Within r2SCANh, AgZn2AlO4 (No. 121) is found to have a formation energy of -1.85 eV/atom.
Mn2B3 (Cmcm) was studied in r2SCAN+rVV10, where its density equals 5.96 g/cm³, its energy above competing phases equals 39 meV/atom, its cohesive energy equals 5.54 eV/atom and its states at Fermi level equals 0.32 per eV per atom.
Within r2SCAN, Sc7Hf28PN35 (R3) (no spin) is found to have a volume of 11.7 Å³/atom.
YGeO (No. 129) was studied in r2SCAN, where its volume equals 18.3 Å³/atom.
willemite-type zinc germanate was studied in HSE06, where its computed band gap equals 4.05 eV. When it is measured, the band gap is 4.68 eV.
Within HSE06, barium thiocyanate (No. 15) is found to have a computed band gap of 5.13 eV.
The (110) facet of Mg2ZnSeS2 (No. 36) (atoms: as cut) was studied in r2SCAN+rVV10, where its semilocal ionisation energy equals 5.77 eV and its semilocal electron affinity equals 2.38 eV.
ScMg11Hg (No. 12) (element: Sc) was studied in r2SCAN, harmonic, where its lowest optical phonon at Γ (negative if imaginary) by r2SCAN equals 38 cm⁻¹, its highest phonon at Γ without the LO shift by r2SCAN equals 363 cm⁻¹, its lowest phonon among the waves that double the cell (negative if imaginary) by r2SCAN equals 29 cm⁻¹, its most imaginary phonon (negative, or 0 if there is none) by r2SCAN equals 0 cm⁻¹, its top of the phonon spectrum by r2SCAN equals 372 cm⁻¹ and its mean phonon frequency by r2SCAN equals 174 cm⁻¹.
Within r2SCAN, rubidium metatitanate (No. 64) is found to have a volume of 19.9 Å³/atom.
The (101) facet of NiMn2S4 (No. 74) was studied in r2SCAN (remark: perhaps lowered by a distortion), where its surface energy equals 0.90 J/m2.
lithium hexafluoroarsenate (No. 148) was studied in r2SCAN+rVV10, where its computed least direct gap equals 6.79 eV.
Hf4ZnIn10Al (No. 99) was studied in r2SCAN+rVV10, where its magnetic moment equals 0.00 μB/atom.
HgCN5H2 (P21/c) was studied in r2SCAN+rVV10, where its bulk modulus equals 30 GPa.
Mo3Zn3N (No. 227) was studied in PBEsol, where its density equals 9.42 g/cm³, its energy above competing phases equals -44 meV/atom and its states at Fermi level equals 0.62 per eV per atom.
Within r2SCAN, the (10-10) facet of Sm3Hg5Cd (No. 193) is found to have an adsorption energy of whole H2 in r2SCAN of -0.23 eV.
TiMo2AlC2 MAX phase was studied in r2SCAN, where its shear modulus equals 138 GPa and its Young's modulus equals 346 GPa.
Within r2SCAN+rVV10, RbH2I3O9 (No. 1) is found to have a magnetic moment of 0.00 μB/atom.
Within r2SCAN, the (112) facet of ZrIrAs (No. 62) is found to have a surface energy of 1.40 J/m2.
Ag2InGaTe2Se2 (C2) was studied in G0W0@r2SCAN (with r2SCAN's spin-orbit coupling added), where its computed excess of the least direct gap over the band gap by G0W0 with spin-orbit coupling equals 0.00 eV.
Within r2SCAN+rVV10, MgP4O6Cl10 (P-1) is found to have a formation energy of -1.65 eV/atom.
ordered ZrSe1.5S1.5 (No. 6) was studied in r2SCAN+D4, where its exfoliation energy equals 15.2 meV/Å², its depth of a free layer's highest filled level below the vacuum's equals 5.574 eV, its net moment of a free layer equals 0 μB per nm², its computed excess of a free layer's least direct gap over its band gap equals 0.00 eV and its computed excess of a free layer's band gap over the crystal's equals 0.08 eV.
PrMoN2 (No. 62) was studied in HSE06 (remark: 4f levels left out), where its computed band gap equals 0.00 eV.
In24CrSi11S36 (No. 1) was studied in r2SCAN+rVV10 (remark: the magnetic order is undecided), where its largest atomic moment equals 3.26 μB, its magnetisation equals 0.03 T and its lead of parallel spins over the best other order equals 0.0 meV per magnetic atom.
Within r2SCAN, the (0001) facet of Nb2AlC MAX phase (slab: large) is found to have an adsorption energy of H by r2SCAN of -1.31 eV.
cesium aluminate (No. 227) was studied in r2SCAN, where its magnetic moment equals 0.00 μB/atom.
Within HSE06+D3, Ga36Se35S (No. 156) is found to have a computed band gap with spin-orbit coupling of 1.75 eV, a density of 5.19 g/cm³ and an energy above competing phases of 0 meV/atom.
Within r2SCAN, diniobium carbide (No. 164) is found to have a volume of 14.1 Å³/atom.
SmAg2Si2 (No. 139) was studied in r2SCAN, where its formation energy equals -0.46 eV/atom.
Hf2ZrAs (No. 86) was studied in r2SCAN, where its shear modulus equals 69 GPa and its Young's modulus equals 176 GPa.
Within r2SCAN+rVV10, the (110) facet of stannite CuZn2GaSe4 is found to have a surface energy of 0.57 J/m2.
Within r2SCAN, the (01-15) facet of Fe6Co (No. 166) is found to have a work function of 3.83 eV.
Within r2SCAN+rVV10, Rh7TaSe36Cl24 (P1) is found to have a volume of 26.4 Å³/atom.